formula  system  method  remark  transition-state energy relative to that on the clean surface, both referenced to the gas phase [eV]
the reaction H2O* → OH* + H* on Mo(110) precovered with 10.7 O per nm²  1.12 nm² cell  r²SCAN+rVV10//rev-vdW-DF2  the same calculation in rev-vdW-DF2 missed its lab check on clean surfaces' barriers; the layer has a lower arrangement that the search missed; counts from the reactant's rearranged layer  0.28
scission of surface-bound SiH(CH3)3 into surface-bound SiH(CH3)2 and CH3 on Ru(0001) predosed with Si to 11.8 atoms/nm²  surface cell area 1.02 nm²  r²SCAN+rVV10//rev-vdW-DF2  the same calculation in rev-vdW-DF2 missed its lab check on clean surfaces' barriers; the barrier may be too high, as the path starts above the reactants' lowest state; counts from the reactant's rearranged layer; the top may be too high, as its layer is in a higher form than the reactant's; the clean surface's value is doubtful; it binds differently on the clean surface  0.82